DFT results

CuIn [P4/mmm, No. 123]
functional: SevenNet-0 (machine-learned potential)
remark: doubtful: it relaxed to a cell whose proportions differ from the given one's by over 8%
elastic constant C44: 4.79 GPa
Poisson's ratio (Hill average): 0.477

Cd$_4$HgSTe$_4$ [R3m, No. 160]
functional: Stillinger-Weber (force field)
elastic constant C44: 18.99 GPa
Poisson's ratio (Hill average): 0.301
longitudinal speed of sound in a polycrystal: 3.451 km/s
transverse speed of sound in a polycrystal: 1.841 km/s
elastic Debye temperature: 193.0 K

LaNiAgSi$_2$ [P4/nmm, No. 129]
functional: PET-OMat-S (machine-learned potential)
elastic constant C44: 74.66 GPa
Poisson's ratio (Hill average): 0.261
longitudinal speed of sound in a polycrystal: 5.285 km/s
transverse speed of sound in a polycrystal: 3.005 km/s
elastic Debye temperature: 380.3 K

Rb$_3$K$_2$LiBi$_2$ [R$\bar{3}$m, No. 166]
functional: PBEsol
elastic constant C44: 2.54 GPa
Poisson's ratio (Hill average): 0.297

CoCuSn$_4$ [P4/mmm, No. 123]
functional: PET-OMat-S (machine-learned potential)
elastic constant C44: 19.43 GPa
Poisson's ratio (Hill average): 0.333
longitudinal speed of sound in a polycrystal: 3.473 km/s
transverse speed of sound in a polycrystal: 1.739 km/s
elastic Debye temperature: 209.7 K

Cd$_2$OSe [I$\bar{4}$2d, No. 122]
functional: r2SCAN
elastic constant C44: 28.68 GPa
Poisson's ratio (Hill average): 0.402
longitudinal speed of sound in a polycrystal: 3.970 km/s
transverse speed of sound in a polycrystal: 1.606 km/s
elastic Debye temperature: 193.9 K

SrCa$_2$MgAu$_4$ [R$\bar{3}$m, No. 166]
functional: PET-OMAD-S (machine-learned potential)
elastic constant C44: 4.95 GPa
Poisson's ratio (Hill average): 0.395
longitudinal speed of sound in a polycrystal: 2.587 km/s
transverse speed of sound in a polycrystal: 1.077 km/s
elastic Debye temperature: 128.4 K

Sc$_5$SnBi$_4$ [I4/m, No. 87]
functional: PET-MAD-S 1.6 (machine-learned potential)
elastic constant C44: 6.15 GPa
Poisson's ratio (Hill average): 0.365

Zr2Ni2Li [P4/mbm]
functional: SevenNet-l3i5 (machine-learned potential)
elastic constant C44: 40.42 GPa
highest zone-centre vibration of the computed cell: 361.2 cm⁻¹
Poisson's ratio (Hill average): 0.382
longitudinal speed of sound in a polycrystal: 5.069 km/s
transverse speed of sound in a polycrystal: 2.213 km/s
elastic Debye temperature: 291.1 K

Ga$_7$AlP$_2$Sb$_6$ [R3m, No. 160]
functional: PET-MAD-S 1.6 (machine-learned potential)
elastic constant C44: 30.65 GPa
Poisson's ratio (Hill average): 0.248
Vickers hardness (empirical estimate): 4.992 GPa

Cs2TeI4 [I4/mmm]
functional: SevenNet-l3i5 (machine-learned potential)
elastic constant C44: 3.33 GPa
Poisson's ratio (Hill average): 0.274
longitudinal speed of sound in a polycrystal: 1.719 km/s
transverse speed of sound in a polycrystal: 0.960 km/s
elastic Debye temperature: 83.38 K

BaAl$_4$O$_7$ [P6$_3$/m, No. 176]
functional: HSE06
elastic constant C44: 88.48 GPa
Poisson's ratio (Hill average): 0.263
longitudinal speed of sound in a polycrystal: 8.249 km/s
transverse speed of sound in a polycrystal: 4.680 km/s
elastic Debye temperature: 685.8 K

ZrTiPd [I4mm, No. 107]
functional: MACE-MPA-0 (machine-learned potential)
elastic constant C44: 49.66 GPa
Poisson's ratio (Hill average): 0.362
longitudinal speed of sound in a polycrystal: 4.801 km/s
transverse speed of sound in a polycrystal: 2.230 km/s
elastic Debye temperature: 283.8 K

MgZnSi$_2$P$_4$ [I$\bar{4}$, No. 82]
functional: r2SCAN
elastic constant C44: 63.01 GPa
Poisson's ratio (Hill average): 0.269
longitudinal speed of sound in a polycrystal: 7.260 km/s
transverse speed of sound in a polycrystal: 4.080 km/s
elastic Debye temperature: 498.6 K

K$_2$AgVCl$_6$ [P$\bar{3}$m1, No. 164]
functional: SevenNet-0 (machine-learned potential)
elastic constant C44: 2.64 GPa
Poisson's ratio (Hill average): 0.345

CaPt$_3$Al$_2$ [P6/mmm, No. 191]
functional: PET-OMat-S (machine-learned potential)
elastic constant C44: 62.56 GPa
Poisson's ratio (Hill average): 0.265

BaMgAg$_2$V$_2$O$_8$ [P$\bar{3}$, No. 147]
functional: SevenNet-0+D3(BJ) (machine-learned potential)
elastic constant C44: 26.58 GPa
Poisson's ratio (Hill average): 0.357

V$_4$Al$_5$ [I4/mmm, No. 139]
functional: PET-OMat-S (machine-learned potential)
elastic constant C44: 60.82 GPa
Poisson's ratio (Hill average): 0.312
longitudinal speed of sound in a polycrystal: 6.865 km/s
transverse speed of sound in a polycrystal: 3.587 km/s
elastic Debye temperature: 490.4 K

Co3Ni4Al7 [P4mm]
functional: PET-OMat-S (machine-learned potential)
elastic constant C44: 127.3 GPa
Poisson's ratio (Hill average): 0.297

Mg$_2$Zn$_2$S$_3$Se [P4/mmm, No. 123]
functional: PET-OMat-S (machine-learned potential)
elastic constant C44: 44.25 GPa
Poisson's ratio (Hill average): 0.255
longitudinal speed of sound in a polycrystal: 5.669 km/s
transverse speed of sound in a polycrystal: 3.249 km/s
elastic Debye temperature: 409.7 K

GaB$_3$N$_3$P [P3m1, No. 156]
functional: PET-OMAD-S (machine-learned potential)
elastic constant C44: 145.3 GPa
Poisson's ratio (Hill average): 0.237
Vickers hardness (empirical estimate): 22.36 GPa
longitudinal speed of sound in a polycrystal: 10.09 km/s
transverse speed of sound in a polycrystal: 5.925 km/s
elastic Debye temperature: 953.7 K

ZnSnS3 [R-3]
functional: PET-MAD-S 1.6+D3(BJ) (machine-learned potential)
elastic constant C44: 5.06 GPa
highest zone-centre vibration of the computed cell: 364.7 cm⁻¹
Poisson's ratio (Hill average): 0.326

RbNbCl$_6$ [R$\bar{3}$, No. 148]
functional: PET-OMAD-S (machine-learned potential)
elastic constant C44: 5.66 GPa
Poisson's ratio (Hill average): 0.283
longitudinal speed of sound in a polycrystal: 2.248 km/s
transverse speed of sound in a polycrystal: 1.238 km/s
elastic Debye temperature: 135.7 K

SrIr4Ga2Ge4 [I-42m]
functional: SevenNet-0 (machine-learned potential)
elastic constant C44: 32.11 GPa
Poisson's ratio (Hill average): 0.402
longitudinal speed of sound in a polycrystal: 4.141 km/s
transverse speed of sound in a polycrystal: 1.675 km/s
elastic Debye temperature: 212.5 K

K2HgSnTe4 [I-42m, tetragonal]
functional: PBEsol
elastic constant C44: 6.96 GPa
Poisson's ratio (Hill average): 0.282
longitudinal speed of sound in a polycrystal: 2.358 km/s
transverse speed of sound in a polycrystal: 1.299 km/s
elastic Debye temperature: 134.2 K

ScHI$_2$ [R3m, No. 160]
functional: rVV10
elastic constant C44: 7.54 GPa
Poisson's ratio (Hill average): 0.283

Ni$_2$CuAl$_3$ [P4/mmm, No. 123]
functional: SevenNet-l3i5 (machine-learned potential)
elastic constant C44: 70.35 GPa
Poisson's ratio (Hill average): 0.371

CoPt$_3$Cu$_3$ [R3m, No. 160]
functional: EAM (force field)
elastic constant C44: 45.78 GPa
Poisson's ratio (Hill average): 0.371
longitudinal speed of sound in a polycrystal: 3.999 km/s
transverse speed of sound in a polycrystal: 1.813 km/s
elastic Debye temperature: 257.4 K

Zr2TaC2N [P3m1]
functional: SevenNet-0 (machine-learned potential)
elastic constant C44: 141.6 GPa
Poisson's ratio (Hill average): 0.304
longitudinal speed of sound in a polycrystal: 6.825 km/s
transverse speed of sound in a polycrystal: 3.624 km/s
elastic Debye temperature: 522.7 K

Ti$_6$Zn$_7$ [R$\bar{3}$m, No. 166]
functional: MACE-MPA-0 (machine-learned potential)
elastic constant C44: 47.52 GPa
highest zone-centre vibration of the computed cell: 262.6 cm⁻¹
Poisson's ratio (Hill average): 0.304
longitudinal speed of sound in a polycrystal: 5.220 km/s
transverse speed of sound in a polycrystal: 2.768 km/s
elastic Debye temperature: 369.3 K

Mn$_2$Co [I4$_1$/amd, No. 141]
functional: MACE-MPA-0 (machine-learned potential)
remark: not the ground state
elastic constant C44: 148.7 GPa
Poisson's ratio (Hill average): 0.210
longitudinal speed of sound in a polycrystal: 5.555 km/s
transverse speed of sound in a polycrystal: 3.366 km/s
elastic Debye temperature: 500.7 K

CaHfNi$_2$ [P4/mmm, No. 123]
functional: SevenNet-0 (machine-learned potential)
elastic constant C44: 18.66 GPa
Poisson's ratio (Hill average): 0.341